When a single oxygen vacancy with an added SH unit near the amorphous SiO2/amorphous InGaZnO4 heterointerface (0.8 Å deep in a-InGaZnO4, measured from interface 1) is calculated with HISS (remark: one site in one model; a metastable level in HSE06; the glass itself may hold the carrier; the passivant doesn't stay bonded at the defect; includes a wider rearrangement of the stack; an unsure charge correction; the same calculation in HSE06 missed its lab check), the ε(+5/+4) − E_VBM, a-InGaZnO4 is 3.33 eV and the ε(+3/+2) − E_VBM, a-InGaZnO4 is 2.72 eV.
We ran TASK on an Al vacancy with added 2 H near the interface of amorphous Al2O3 on amorphous InGaZnO4 (1.8 Å into the amorphous Al2O3 from interface 1) (remark: one site in one model; one charge is only metastable; the glass itself may hold the carrier; the same calculation in HSE06 missed its lab check) and found that its ε(+1/0) − E_VBM, a-InGaZnO4 is -0.55 eV and its ε(0/-1) − E_VBM, a-InGaZnO4 is -0.09 eV.